Computed values

With r2SCAN+rVV10 with HSE06 band edges, we obtain for Re on the Ga site in tetragonal ordered Ga0.5Al0.5Sb [P-4m2, no. 115] (chemically ordered alloy, growth conditions giving the lowest formation energy, Δμ(Re) = -0.21 eV, Δμ(Ga) = -0.41 eV with respect to elemental Re and Ga) (remark: not checked against measurements) an energy of formation for net charge +2 with the electron chemical potential at the VBM of 3.38 eV, an energy of formation for net charge +1 with the electron chemical potential at the VBM of 3.28 eV, an energy of formation for net charge 0 with the electron chemical potential at the VBM of 3.51 eV, an energy of formation for net charge -1 with the electron chemical potential at the VBM of 4.68 eV, an energy of formation for net charge -2 with the electron chemical potential at the VBM of 6.20 eV and a formation energy with the Fermi level at midgap of 3.51 eV. With r2SCAN with HSE06 band edges, we obtain for interstitial Si in MgZn7Se8 [F-43m] (an ordered alloy, in the growth that favours it most, with chemical potentials relative to the elements of 0 eV for Si) (remark: a lower state may be missing; the guest may have taken a host atom's site; an unsure finite-size correction; not checked against measurements) an energy of formation for net charge +4 with the electron chemical potential at the VBM of -0.27 eV. Calculations on As on the Al site in cubic ordered Ga0.75Al0.25P [P-43m, no. 215] (chemically ordered alloy, growth conditions giving the lowest formation energy, Δμ(As) = 0 eV, Δμ(Al) = -1.49 eV with respect to elemental As and Al) with r2SCAN with HSE06 band edges (remark: the defect may not keep this charge in a larger cell; not checked against measurements) yield an energy of formation for net charge -2 with the electron chemical potential at the VBM of 6.77 eV. With r2SCAN+rVV10 with HSE06 band edges, we obtain for the Ta interstitial in cubic ordered Mg0.75Cd0.25Te [P-43m, no. 215] (ordered alloy, under the most favorable growth conditions for the defect, Δμ_Ta = 0 eV relative to the elemental phase) (remark: a lower state may be missing; not checked against measurements) an energy of formation for net charge +2 with the electron chemical potential at the VBM of 0.96 eV, an energy of formation for net charge +1 with the electron chemical potential at the VBM of 2.76 eV, an energy of formation for net charge 0 with the electron chemical potential at the VBM of 5.24 eV, an energy of formation for net charge -1 with the electron chemical potential at the VBM of 7.81 eV, an energy of formation for net charge -2 with the electron chemical potential at the VBM of 10.93 eV and a formation energy with the Fermi level at midgap of 3.72 eV.